Compound; Symmetry; System; Method; Mean distance to the closest neighbouring atom [angstrom]; Slab thickness d between the centres of the outermost atoms [angstrom]; Shortest nearest-neighbor distance [angstrom]
Sr2OS; R-3m; (11-20) slab, slab thickness = 7.8 Å; PBEsol; 2.481; 6.817; 2.346